Simulation summary

We ran r²SCAN on a (10-11)-oriented NiFe surface [R-3m, no. 166] (8.5 Å film) (remark: doubtful: it includes the strain energy of another functional's geometry) and found that its surface energy is 2.3 J/m2. When a sheet of Ga2TeSe [P3m1] (1 layer) is calculated with PBE+D3(BJ) (remark: doubtful), the electron affinity is 4.2 eV. We ran r2SCAN+rVV10 on a neutral tantalum vacancy in TaWS$_{2}$Se$_{2}$ [P3m1, no. 156] (24-atom cell, from the pure elements) and found that its formation energy is 4.6 eV. We ran r²SCAN on an ultrathin sheet of H$_{2}$CrO$_{2}$ [Cmc2$_{1}$, no. 36] (1 layer) (remark: not the ground state) and found that its largest spin moment on one atom is 2.967 μB.